Simulation summary

At the the mean of r2SCAN and BEEF-vdW level, O2 on Rh(111), with oxygen at 1/2 ML shows an activation energy for O2 dissociation of 0.45 eV, a ΔE for dissociative adsorption of O2 of -1.57 eV and a work function prior to adsorption of O2 of 6.44 eV.
At the BEEF-vdW (VASP) level, O2 on Ru(0001) subjected to +2% strain in the presence of 3/4 ML of O adatoms shows an activation energy for O2 dissociation of 0.20 eV, a ΔE for dissociative adsorption of O2 of -3.23 eV and a work function prior to adsorption of O2 of 6.63 eV.
According to HSE06 (VASP), O2 on 1/4 ML O/Be(0001) has an activation energy for O2 dissociation of 0.19 eV, a ΔE for dissociative adsorption of O2 of -9.18 eV and a work function prior to adsorption of O2 of 5.68 eV.
According to PET-MAD (a learned potential), O2 on an initially clean tungsten (110) face has an activation energy for O2 dissociation of 0.00 eV and a ΔE for dissociative adsorption of O2 of -9.49 eV.
According to BEEF-vdW (Quantum ESPRESSO, free layers: 2, layers: 4), O2 on Re(0001) at -4.8% strain, with oxygen at 3/4 ML has an activation energy for O2 dissociation of 0.56 eV and a ΔE for dissociative adsorption of O2 of -5.33 eV.
According to PET-MAD (a learned potential), O2 on a one-atom-thick Re overlayer on V(110) (strained by -4.8%, O adatoms at 3/4 ML) has an activation energy for O2 dissociation of 0.00 eV and a ΔE for dissociative adsorption of O2 of -5.38 eV.
According to the mean of r2SCAN and BEEF-vdW, O2 on 1/2 ML O/Ir(111) has an activation energy for O2 dissociation of 0.48 eV and a ΔE for dissociative adsorption of O2 of -1.17 eV.
At the PET-MAD (a learned potential) level, O2 on an initially clean palladium (111) face shows an activation energy for O2 dissociation of 0.00 eV and a ΔE for dissociative adsorption of O2 of -4.36 eV.